Relaxed structures from a DFT study of interstitial Mn in In4AsP3 (P-43m)

They can include metastable forms and reference structures, such as a clean host or a free molecule. Learned potentials proposed many of the starting structures, and made any amorphous part.

A periodic cell (As6In24MnP18, charge -1, net moment 4 μB), relaxed in DD-RSH-CAM with forces of up to 0.21 eV/Å left:
49
Lattice="-5.9341 -5.9341 5.9341 -5.9341 5.9341 5.9341 -5.9341 0 -11.8683" pbc="T T T"
In -7.328 -1.388 -10.47
In -7.556 1.471 -7.527
P -8.972 -2.991 -6.191
As -5.927 0.036 -6.045
P -8.981 2.934 -6.026
As -11.603 -5.7 -5.713
In -7.508 -1.532 -4.709
In -10.466 1.538 -4.515
In -4.425 1.45 -4.446
In -9.686 -3.738 -3.809
P -12.058 -3.002 -3.059
P -9.036 0.129 -2.969
P -5.935 2.924 -3.028
P -11.934 2.964 -3.02
P -2.963 -0.016 -2.95
Mn -7.914 -1.995 -2.109
In -10.664 -1.476 -1.602
In -13.43 1.464 -1.632
In -4.36 -1.577 -1.481
In -7.511 1.569 -1.542
In -10.399 4.332 -1.539
P -8.92 -3.004 -0.059
As -6.023 -0.07 -0.081
As -11.988 0.024 0.033
P -8.924 2.967 0.038
In -4.501 1.474 1.441
In -13.445 -1.63 1.451
In -7.493 -1.583 1.505
In -10.352 1.443 1.48
In -7.461 4.371 1.574
P -6.009 -3.044 2.928
P -14.855 -0.163 2.941
P -3.024 -0.04 2.852
P -8.914 -0.045 2.956
P -5.944 2.916 2.988
P -11.757 2.806 3.089
In -4.506 -1.52 4.286
In -10.373 -1.573 4.377
In -7.466 1.469 4.427
In -7.339 -4.58 4.511
In -13.323 1.172 4.451
In -4.564 4.505 4.485
P -8.948 -3.076 5.833
As -5.984 -0.081 5.897
As -11.791 -0.132 6.032
P -8.832 2.966 5.976
In -7.584 -1.563 7.349
In -10.339 1.527 7.442
P -8.971 -0.072 8.858

A periodic cell (As6In24MnP18, charge -3, net moment 4 μB), relaxed in DD-RSH-CAM:
49
Lattice="-5.9341 -5.9341 5.9341 -5.9341 5.9341 5.9341 -5.9341 0 -11.8683" pbc="T T T"
In -7.564 1.571 -7.427
P -9.039 -2.919 -5.956
P -9.083 3.051 -6.04
As -6.046 0.015 -5.949
In -10.588 -4.333 -4.458
In -10.424 1.554 -4.493
In -7.581 -1.473 -4.445
In -13.413 -1.314 -4.186
P -2.851 -0.256 -3.18
P -11.938 3.084 -3.108
P -6.03 -2.918 -3.018
P -9.065 -0.017 -3.008
P -11.955 -2.891 -2.879
P -4.41 2.148 -2.136
In -7.488 1.684 -1.853
In -7.51 -4.403 -1.612
In -4.48 -1.431 -1.619
In -13.408 1.709 -1.57
In -10.452 4.479 -1.558
In -10.444 -1.463 -1.448
As -6.013 0.122 -0.157
P -9.027 2.887 -0.164
P -8.88 -2.915 -0.062
As -11.999 0.128 -0.099
Mn -13.935 -1.024 1.079
In -7.438 4.198 1.283
In -10.226 -4.52 1.367
In -7.441 -1.399 1.411
In -1.585 -1.405 1.389
In -4.418 1.516 1.412
In -10.484 1.575 1.439
In -12.104 -2.436 2.369
P -6.022 -2.884 2.919
P -15.038 0.14 2.921
P -8.91 0.126 2.87
P -5.938 2.939 2.87
P -3.029 0.004 2.952
In -7.784 -4.223 4.214
In -4.544 -1.449 4.414
In -7.497 1.603 4.371
In -4.623 4.516 4.369
In -10.163 -1.363 4.495
As -6.157 -5.742 5.771
As -11.941 -0.002 5.844
As -6.065 0.051 5.935
P -9.004 3.018 5.88
P -8.794 -2.784 6.191
In -10.496 1.564 7.381
P -9.048 0.191 8.971

A periodic cell (As6In24MnP18, charge +5), relaxed in DD-RSH-CAM:
49
Lattice="-5.9341 -5.9341 5.9341 -5.9341 5.9341 5.9341 -5.9341 0 -11.8683" pbc="T T T"
In -7.495 1.52 -7.455
As -5.912 0.041 -5.974
P -8.858 -3.036 -5.854
As -11.867 -0.041 -5.902
P -8.933 2.941 -5.939
In -10.568 -4.365 -4.408
In -7.479 -1.323 -4.435
In -10.4 1.539 -4.437
P -2.975 -0.025 -3.004
P -11.85 3.034 -3.004
P -11.958 -2.89 -2.919
P -8.962 0.048 -2.927
P -5.93 2.965 -2.931
In -13.374 1.556 -1.648
In -16.284 -1.486 -1.495
In -10.355 -1.503 -1.514
In -7.43 1.522 -1.506
In -10.365 4.432 -1.487
In -4.304 -1.424 -1.4
In -7.478 -4.369 -1.292
As -5.978 -0.044 -0.008
As -0.044 -0.015 -0.028
P -8.847 3.012 -0.025
P -8.965 -2.903 0.08
As -11.919 0.064 0.054
In -10.393 -4.407 1.548
In -13.398 -1.628 1.511
In -1.545 -1.488 1.486
Mn -13.373 1.515 1.531
In -4.433 1.494 1.516
In -10.18 1.551 1.517
In -7.419 -1.495 1.581
In -7.389 4.429 1.551
P -12.028 2.844 2.842
P -14.805 0.094 2.906
P -5.94 -2.993 3
P -8.877 -0.005 3.017
P -2.979 -0.038 2.976
P -5.911 2.947 2.98
In -7.491 -4.396 4.432
In -10.373 -1.489 4.43
In -4.448 -1.499 4.429
In -7.391 1.524 4.444
P -8.944 -2.979 5.937
P -8.892 2.917 5.941
As -11.852 -0.011 5.96
In -7.516 -1.487 7.414
In -10.377 1.544 7.465
P -8.93 0.001 8.893

A periodic cell (As6In24MnP18, charge +5, net moment 4 μB), relaxed in DD-RSH-CAM:
49
Lattice="-5.9341 -5.9341 5.9341 -5.9341 5.9341 5.9341 -5.9341 0 -11.8683" pbc="T T T"
P -8.909 -0.018 -8.89
In -7.486 1.533 -7.448
As -5.912 0.06 -5.959
P -8.891 -2.966 -5.894
As -11.863 -0.018 -5.899
P -8.929 2.959 -5.935
In -10.537 -4.388 -4.421
In -7.45 -1.325 -4.418
In -10.385 1.541 -4.425
P -5.975 -2.969 -2.979
P -2.99 -0.017 -2.978
P -11.86 3.024 -2.993
P -11.928 -2.912 -2.934
P -8.928 0.065 -2.929
P -5.933 2.958 -2.94
In -13.376 1.537 -1.627
In -10.33 -1.515 -1.548
In -4.407 -1.483 -1.471
In -7.432 1.547 -1.47
In -10.387 4.436 -1.481
In -7.461 -4.381 -1.34
As -11.855 0.005 0.003
As -5.959 -0.02 0
P -8.877 3.02 -0.01
P -8.935 -2.906 0.052
In -10.359 -4.389 1.545
In -13.383 -1.609 1.514
In -1.56 -1.505 1.491
Mn -13.366 1.503 1.497
In -10.234 1.547 1.525
In -4.438 1.503 1.529
In -7.424 -1.486 1.57
In -7.42 4.435 1.566
P -5.954 -2.993 2.989
P -14.836 0.043 2.959
P -8.892 -0.006 3.003
P -5.938 2.947 2.98
In -7.488 -4.423 4.431
In -10.369 -1.503 4.431
In -4.463 -1.495 4.41
In -4.43 4.423 4.431
In -7.433 1.513 4.459
P -8.936 -2.983 5.936
P -8.919 2.942 5.936
As -5.971 5.912 5.914
As -11.867 -0.024 5.952
In -7.503 -1.506 7.418
In -10.376 1.522 7.464
P -8.928 -0.008 8.897

A periodic cell (As6In24MnP18, charge +7), relaxed in DD-RSH-CAM with forces of up to 0.16 eV/Å left:
49
Lattice="-5.9341 -5.9341 5.9341 -5.9341 5.9341 5.9341 -5.9341 0 -11.8683" pbc="T T T"
P -8.893 -0.067 -8.884
In -7.502 1.514 -7.454
As -5.922 0.027 -5.986
P -8.946 2.956 -5.969
P -8.847 -3.055 -5.867
As -11.813 -0.086 -5.917
In -10.377 1.526 -4.451
In -10.579 -4.353 -4.425
In -7.457 -1.365 -4.431
P -3.013 -0.064 -3.019
P -8.926 0.056 -2.953
P -5.945 2.943 -2.978
P -11.837 3.024 -3.041
P -11.962 -2.898 -2.915
In -13.393 1.543 -1.729
In -10.321 -1.515 -1.591
In -4.401 -1.575 -1.517
In -7.408 1.512 -1.49
In -10.392 4.423 -1.508
In -7.499 -4.385 -1.341
As -5.938 -0.074 -0.054
P -8.862 3.01 -0.069
P -8.969 -2.891 0.042
As -11.955 0.113 0.042
In -10.373 -4.408 1.519
In -13.399 -1.624 1.498
In -7.401 -1.54 1.547
In -1.587 -1.529 1.451
Mn -13.385 1.437 1.461
In -4.44 1.425 1.515
In -10.161 1.51 1.489
In -7.427 4.385 1.535
P -14.825 0.104 2.889
P -11.969 2.836 2.854
P -5.906 2.934 2.948
P -5.945 -3.045 2.965
P -8.849 -0.042 2.982
In -7.521 -4.457 4.397
In -4.441 -1.583 4.386
In -10.365 -1.529 4.399
In -7.389 1.464 4.438
P -8.948 -3.018 5.916
As -11.889 -0.046 5.903
P -8.899 2.886 5.896
As -5.973 5.9 5.905
In -7.525 -1.531 7.391
In -10.395 1.472 7.408
P -8.936 -0.018 8.852
In -10.371 -1.499 10.34

A periodic cell (As6In24MnP18, charge +7, net moment 2 μB), relaxed in DD-RSH-CAM:
49
Lattice="-5.9341 -5.9341 5.9341 -5.9341 5.9341 5.9341 -5.9341 0 -11.8683" pbc="T T T"
In -7.51 1.5 -7.479
As -5.91 0.038 -6.002
P -8.93 2.949 -5.966
P -8.893 -2.989 -5.924
As -11.845 -0.068 -5.916
In -7.453 -1.35 -4.458
In -10.384 1.507 -4.46
In -10.565 -4.391 -4.447
P -2.991 -0.057 -3.021
P -8.925 0.048 -2.959
P -5.928 2.942 -2.968
P -11.848 3.005 -3.036
P -11.946 -2.92 -2.945
In -13.391 1.521 -1.683
In -10.314 -1.543 -1.587
In -4.378 -1.529 -1.497
In -7.413 1.501 -1.502
In -10.391 4.393 -1.504
In -7.476 -4.388 -1.351
P -8.957 -2.915 0.044
As -5.955 -0.072 -0.034
As -11.867 0.005 -0.035
P -8.862 2.993 -0.05
In -10.373 -4.429 1.517
In -13.408 -1.639 1.515
In -1.579 -1.532 1.457
Mn -13.372 1.474 1.469
In -10.197 1.513 1.514
In -4.435 1.467 1.505
In -7.409 4.388 1.547
In -7.425 -1.52 1.553
P -14.85 0.051 2.935
P -11.917 2.948 2.92
P -5.96 -3.03 2.966
P -2.975 -0.057 2.95
P -8.877 -0.032 2.998
P -5.924 2.912 2.958
In -7.524 -4.447 4.391
In -10.374 -1.527 4.403
In -4.473 -1.533 4.363
In -7.411 1.477 4.437
In -4.439 4.405 4.404
P -8.945 -3.014 5.907
As -11.87 -0.043 5.919
P -8.908 2.896 5.908
As -5.976 5.891 5.882
In -7.526 -1.534 7.386
In -10.39 1.505 7.435
P -8.943 -0.031 8.856

A periodic cell (As6In24MnP18, charge -2, net moment 3 μB), relaxed in DD-RSH-CAM with forces of up to 0.11 eV/Å left:
49
Lattice="-5.9341 -5.9341 5.9341 -5.9341 5.9341 5.9341 -5.9341 0 -11.8683" pbc="T T T"
In -7.543 1.441 -7.543
P -8.95 -2.993 -6.156
As -5.886 0.037 -6.054
P -8.981 2.879 -6.032
As -11.61 -5.716 -5.705
In -7.428 -1.546 -4.706
In -10.398 1.466 -4.466
In -13.246 4.503 -4.519
In -9.716 -3.794 -3.794
P -12.09 -2.989 -3.058
P -8.911 0.046 -2.977
P -11.934 2.88 -3.018
P -5.919 2.921 -3.019
P -2.9 0.022 -2.949
Mn -8.03 -2.147 -2.108
In -13.48 1.429 -1.637
In -10.65 -1.54 -1.527
In -4.328 -1.499 -1.502
In -7.464 1.542 -1.531
In -10.416 4.258 -1.534
As -11.998 0.033 0.028
As -5.982 -0.042 -0.038
P -8.914 2.928 0.039
P -8.941 -2.917 0.073
In -13.427 -1.678 1.422
In -10.327 -4.472 1.5
In -10.4 1.485 1.52
In -4.468 1.498 1.466
In -7.454 4.399 1.525
In -7.493 -1.503 1.555
P -5.994 -3.004 2.937
P -14.939 -0.296 2.86
P -3.013 -0.061 2.853
P -8.926 0.024 2.993
P -5.948 2.945 2.979
P -11.764 3.021 2.998
In -4.479 -1.533 4.309
In -13.474 1.196 4.336
In -10.385 -1.541 4.374
In -7.451 1.5 4.448
In -7.312 -4.54 4.51
In -4.553 4.487 4.495
P -8.953 -3.054 5.822
As -11.858 -0.057 5.936
As -5.967 -0.074 5.906
P -8.842 2.986 5.969
In -7.595 -1.55 7.343
In -10.389 1.545 7.401
P -9.024 -0.065 8.82

A periodic cell (As6In24MnP18, net moment 3 μB), relaxed in DD-RSH-CAM with forces of up to 0.13 eV/Å left:
49
Lattice="-5.9341 -5.9341 5.9341 -5.9341 5.9341 5.9341 -5.9341 0 -11.8683" pbc="T T T"
In -7.475 1.508 -7.451
As -5.915 0.039 -5.958
P -8.933 2.954 -5.962
P -8.882 -2.948 -5.937
As -11.866 -0.004 -5.919
In -10.477 -4.36 -4.372
In -7.463 -1.341 -4.397
In -10.382 1.538 -4.429
P -5.936 -2.949 -2.975
P -2.961 0.003 -2.958
P -11.882 2.991 -2.983
P -11.939 -2.902 -2.933
P -8.932 0.082 -2.934
P -5.908 2.951 -2.949
In -13.4 1.5 -1.618
In -10.322 -1.518 -1.541
In -4.39 -1.492 -1.484
In -7.433 1.54 -1.486
In -10.388 4.391 -1.491
In -7.505 -4.369 -1.394
As -11.878 0.008 0.016
As -5.944 -0.003 0.002
As -0.02 0.017 0.019
P -8.887 3 0.004
P -8.936 -2.907 0.073
In -10.352 -4.437 1.537
In -13.395 -1.638 1.521
In -7.42 -1.495 1.55
In -1.538 -1.499 1.509
In -10.245 1.516 1.537
In -4.444 1.52 1.517
In -7.441 4.443 1.527
Mn -13.423 1.527 1.551
P -5.937 -2.983 2.985
P -14.844 -0.028 2.972
P -8.88 -0.01 3.007
P -2.979 0.006 2.962
P -5.953 2.969 2.975
In -7.462 -4.41 4.441
In -10.372 -1.499 4.436
In -4.447 -1.489 4.402
In -7.435 1.521 4.449
In -4.458 4.434 4.436
P -8.925 -2.967 5.941
As -11.884 0.011 5.934
P -8.908 2.953 5.949
In -7.486 -1.489 7.426
In -10.381 1.519 7.447
P -8.949 -0.016 8.891

A periodic cell (As6In24MnP18, charge +5, net moment 2 μB), relaxed in DD-RSH-CAM:
49
Lattice="-5.9341 -5.9341 5.9341 -5.9341 5.9341 5.9341 -5.9341 0 -11.8683" pbc="T T T"
P -8.911 -0.021 -8.885
In -10.361 -1.559 -7.414
In -7.515 1.516 -7.407
As -5.933 0.016 -5.954
P -8.907 3.085 -5.95
P -8.87 -3.068 -5.945
As -11.855 -0.033 -5.929
In -10.325 1.528 -4.489
In -7.458 -1.547 -4.409
In -4.399 1.462 -4.395
In -10.523 -4.267 -4.236
P -11.745 3.109 -3.106
P -8.907 -0.009 -3.006
P -14.849 0.028 -2.852
P -2.922 -0.009 -2.94
P -11.966 -2.86 -2.845
P -5.841 2.855 -2.85
In -13.157 1.689 -1.678
In -7.408 -4.394 -1.536
In -10.344 -1.466 -1.468
In -4.402 -1.522 -1.5
In -7.497 1.47 -1.472
In -10.311 4.505 -1.536
P -8.905 -2.994 -0.026
As -5.947 -0.07 -0.013
As -17.714 0.036 -0.023
Mn -14.842 0.042 -0.045
As -11.907 0.026 0.008
P -8.924 2.985 -0.039
In -7.491 -1.539 1.544
In -1.547 -1.465 1.469
In -10.354 1.546 1.506
In -4.431 1.459 1.494
In -7.476 4.457 1.456
In -13.193 -1.661 1.64
P -6.063 2.85 2.845
P -14.781 0.035 2.861
P -8.941 -0.028 2.946
P -5.929 -2.962 2.96
P -11.834 2.991 2.952
In -4.613 4.254 4.251
In -7.456 -4.382 4.447
In -7.476 1.445 4.441
In -10.341 -1.496 4.484
As -11.855 0.025 5.935
P -8.88 2.948 5.931
P -8.893 -2.974 5.98
In -7.489 -1.447 7.476
In -10.356 1.528 7.477
